{"formula": "Al2PSb", "sg": "R3m", "case": "neutral F interstitial, 28-atom cell, from the pure elements", "xc": "PBE+D3", "remark": "doubtful: it includes the strain energy of another functional's geometry", "energy of formation [eV]": -3.22}
{"formula": "MgZnSSe", "sg": "P3m1", "case": "neutral Se vacancy (site 4 of 4), 48-atom cell, from the pure elements", "xc": "AM05", "remark": "doubtful: it includes the strain energy of another functional's geometry", "energy of formation [eV]": 3.86}
{"formula": "MgCr2O4", "sg": "Fd-3m", "case": "neutral Mg-on-Cr antisite, 28-atom cell, from the pure elements", "xc": "r²SCAN", "remark": "not the ground state", "energy of formation [eV]": -0.34}
{"formula": "BaSrTi₂O₆", "sg": "R3m, rhombohedral", "case": "neutral point defect Vac(Ti) (site 1 of 2), 30-atom cell, from the pure elements", "xc": "r²SCAN", "remark": "doubtful: it includes the strain energy of another functional's geometry", "energy of formation [eV]": 15.31}
{"formula": "Pb₂SSe", "sg": "R-3m, rhombohedral", "case": "neutral point defect Sᵢ, 28-atom cell, from the pure elements", "xc": "PET-OMat-S (machine-learned potential)", "energy of formation [eV]": 1.18}
{"formula": "Hf₄N₃", "sg": "R3m, rhombohedral", "case": "neutral point defect Vac(N) (site 1 of 3), 28-atom cell, Hf-rich", "xc": "PET-OMat-S (machine-learned potential)", "energy of formation [eV]": 0.38}
{"formula": "Sr₄Au₄AsPBi₂", "sg": "Imm2, orthorhombic", "case": "neutral point defect Vac(Au) (next to 2 As and 1 P), 24-atom cell, from the pure elements", "xc": "SevenNet-0 (machine-learned potential)", "energy of formation [eV]": 0.63}
{"formula": "FeB-type TiSi", "sg": "Pnma, orthorhombic", "case": "neutral point defect Vac(Ti), 32-atom cell, Ti-rich", "xc": "r²SCAN", "energy of formation [eV]": 3.47}
{"formula": "TaNb5As6", "sg": "P-6m2", "case": "neutral Nb vacancy (site 2 of 3), 36-atom cell, from the pure elements", "xc": "SevenNet-l3i5 (machine-learned potential)", "energy of formation [eV]": 2.17}
{"formula": "tetragonal ZrO₂", "case": "neutral point defect Vac(O), 24-atom cell, O-rich", "xc": "r²SCAN", "energy of formation [eV]": 6.36}
{"formula": "TaW₂N₃", "sg": "P-6m2, hexagonal", "case": "neutral point defect Vac(Ta), 24-atom cell, from the pure elements", "xc": "GGA-PBE", "energy of formation [eV]": -0.01}
{"formula": "Ta₃Nb", "sg": "Fm-3m, cubic", "case": "neutral point defect Ta(Nb), 32-atom cell, Ta-rich", "xc": "GGA-PBE", "remark": "doubtful: it includes the strain energy of another functional's geometry", "energy of formation [eV]": 0.07}
{"formula": "LaPd₂Zn", "sg": "P6₃/mmc, hexagonal", "case": "neutral point defect Vac(La), 32-atom cell, from the pure elements", "xc": "GGA-PBEsol", "energy of formation [eV]": 3.99}
{"formula": "AuAg", "sg": "P-6m2, hexagonal", "case": "neutral point defect Auᵢ, 36-atom cell, Ag-rich", "xc": "GGA-PBEsol", "remark": "doubtful: it includes the strain energy of another functional's geometry", "energy of formation [eV]": 3.01}
{"formula": "SnGe₆Si₃", "sg": "R3m, rhombohedral", "case": "neutral point defect Vac(Ge) (site 4 of 6), 30-atom cell, from the pure elements", "xc": "MACE-MPA-0 (machine-learned potential)", "energy of formation [eV]": 2.28}
{"formula": "In₆AlPAs₆", "sg": "P1, triclinic", "case": "neutral point defect Vac(In) (site 5 of 6), 28-atom cell, from the pure elements", "xc": "r²SCAN", "energy of formation [eV]": 4.02}
{"formula": "Al₄P₃Sb", "sg": "Cm, monoclinic", "case": "neutral point defect Vac(Al) (site 4 of 4), 32-atom cell, from the pure elements", "xc": "PET-OMAD-S+D3(BJ) (machine-learned potential)", "energy of formation [eV]": 4.18}
{"formula": "Ti₂InN₃", "sg": "P-3m1, trigonal", "case": "neutral point defect Vac(N) (next to 6 Ti), 24-atom cell, from the pure elements", "xc": "GGA-PBE", "remark": "doubtful: it includes the strain energy of another functional's geometry", "energy of formation [eV]": 4.02}
{"formula": "WMoS₂Se₂", "sg": "P3m1, trigonal", "case": "neutral point defect Vac(Se) (next to 3 W), 24-atom cell, from the pure elements", "xc": "GGA-PBEsol", "remark": "doubtful: it includes the strain energy of another functional's geometry", "energy of formation [eV]": 2.98}
{"formula": "cubic In₂O₃", "case": "neutral point defect Vac(In) (site 1 of 2), 40-atom cell, In-rich", "xc": "MACE-MPA-0 (machine-learned potential)", "energy of formation [eV]": 7.61}
{"formula": "Sr₂HfSnO₆", "sg": "I4/m, tetragonal", "case": "neutral point defect Vac(O) (4-fold site), 30-atom cell, from the pure elements", "xc": "MACE-MPA-0 (machine-learned potential)", "energy of formation [eV]": 4.90}
{"formula": "GaAlN₂", "sg": "P3m1, trigonal", "case": "neutral point defect Gaᵢ, 36-atom cell, from the pure elements", "xc": "PW91", "remark": "doubtful: it includes the strain energy of another functional's geometry", "energy of formation [eV]": 9.35}
{"formula": "HfTiO₄", "sg": "Cm, monoclinic", "case": "neutral point defect Vac(O) (next to 3 Ti), 36-atom cell, from the pure elements", "xc": "GGA-PBE", "energy of formation [eV]": 4.82}
{"formula": "LaFe4P12", "sg": "Im-3", "case": "neutral P vacancy, 34-atom cell, from the pure elements", "xc": "rev-vdW-DF2", "remark": "doubtful: it includes the strain energy of another functional's geometry", "energy of formation [eV]": 3.20}
{"formula": "ilmenite-type LiNbO₃", "case": "neutral point defect Nbᵢ, 40-atom cell, from the pure elements", "xc": "DFT-LDA", "remark": "doubtful: it includes the strain energy of another functional's geometry", "energy of formation [eV]": 0.96}
{"formula": "beta-RuP4", "sg": "P-1", "case": "neutral P vacancy (site 2 of 6), 30-atom cell, P-rich", "xc": "PBE+rVV10L", "remark": "doubtful: it includes the strain energy of another functional's geometry", "energy of formation [eV]": 3.00}
{"formula": "bcc Au", "case": "neutral point defect Hᵢ, 32-atom cell, from the pure elements", "xc": "PBE+D3(BJ)", "remark": "doubtful: it includes the strain energy of another functional's geometry", "energy of formation [eV]": 0.72}
{"formula": "hexagonal Laves phase CaMg₂", "case": "neutral point defect Vac(Mg) (6-fold site), 36-atom cell, Mg-rich", "xc": "r²SCAN", "remark": "doubtful", "energy of formation [eV]": 1.10}
{"formula": "Mg3Zn2O5", "sg": "R-3m", "case": "neutral Li interstitial, 40-atom cell, from the pure elements", "xc": "GGA-PBE", "remark": "doubtful: it includes the strain energy of another functional's geometry", "energy of formation [eV]": 2.88}
{"formula": "K2BrCl", "sg": "P4/mmm", "case": "neutral Cl-on-Br antisite, 32-atom cell, from the pure elements", "xc": "MACE-MPA-0 (machine-learned potential)", "energy of formation [eV]": -0.35}
{"formula": "TaNbCo₄", "sg": "F-43m, cubic", "case": "neutral point defect Vac(Nb), 24-atom cell, from the pure elements", "xc": "GGA-PBEsol", "energy of formation [eV]": 2.75}
{"formula": "rutile SnO2", "sg": "P42/mnm", "case": "neutral O vacancy, 24-atom cell, Sn-rich", "xc": "DFT-LDA", "remark": "doubtful: it includes the strain energy of another functional's geometry", "energy of formation [eV]": 1.56}